## NbW$_{2}$MoSe$_{8}$ (No. 187), Br at the Se position (site 3 of 4), 1 in 24
PBE+D3(BJ) results
energy of substitution: 0.9 eV

## ordered MgS$_{0.25}$Se$_{0.25}$Te$_{0.5}$ (No. 6), Bi at the Se position, 1 in 4
MS2 results
remark: doubtful: it includes the strain energy of another functional's geometry
energy of substitution: 3.6 eV

## Ge$_{5}$Si$_{7}$ (No. 146), Sb at the Ge position (site 5 of 5), 1 in 10
PET-OMat-S (machine-learned potential) results
energy of substitution: 0.8 eV

## GaAlN2 (Cm), Si substituting for Ga (site 1 of 3), 1 in 9
DFT (PBEsol) results
energy of substitution: 0.6 eV

## ordered W$_{0.5}$Mo$_{0.5}$Si$_{2}$ (No. 3), Ga at the Si position (site 4 of 8), 1 in 24
DFT (PBE) results
energy of substitution: 0.1 eV

## sederholmite (NiSe), Co at the Ni position, 1 in 16
DFT (PBE) results
remark: doubtful: it includes the strain energy of another functional's geometry
energy of substitution: 0.3 eV

## rutile GeO2 (P42/mnm), Al substituting for Ge, 1 in 8
DFT (PBEsol) results
remark: doubtful
energy of substitution: -1.8 eV

## Mg$_{4}$Zn$_{3}$O$_{7}$ (No. 12), F at the O position (site 4 of 4), 1 in 21
DFT (PBE) results
energy of substitution: 0.8 eV

## ordered Ge$_{1.5}$Si$_{1.5}$N$_{4}$ (No. 44), Al at the Ge position (6-fold site), 1 in 6
SevenNet-0+D3(BJ) (machine-learned potential) results
energy of substitution: -1.6 eV

## CuPt-ordered InP$_{0.5}$As$_{0.5}$, Si at the In position (next to 3 As and 1 P), 1 in 14
PET-OMat-S (machine-learned potential) results
energy of substitution: 0.4 eV

## CaF2 (Fm-3m), O substituting for F, 1 in 16
DFT-LDA results
remark: doubtful: it includes the strain energy of another functional's geometry
energy of substitution: 4.6 eV

## TiMo3Al3 (R3), Zr substituting for Ti, 1 in 5
revTPSS results
remark: doubtful: it includes the strain energy of another functional's geometry
energy of substitution: 0.5 eV

## ordered Sn$_{0.5}$Ge$_{0.25}$Si$_{0.25}$O$_{2}$ (No. 65), In at the Sn position, 1 in 4
DFT (PBEsol) results
energy of substitution: 2.1 eV

## Hf$_{5}$C$_{2}$N$_{3}$ (No. 12), B at the N position (site 1 of 2), 1 in 9
r2SCAN meta-GGA results
remark: doubtful: it includes the strain energy of another functional's geometry
energy of substitution: 2.6 eV

## CaN$_{2}$ (No. 139), O at the N position, 1 in 16
MACE-MPA-0 (machine-learned potential) results
energy of substitution: -1.9 eV

## ordered Mg$_{0.25}$Zn$_{0.75}$O (No. 156), Cu at the Mg position, 1 in 4
DFT (PBEsol) results
energy of substitution: 5.1 eV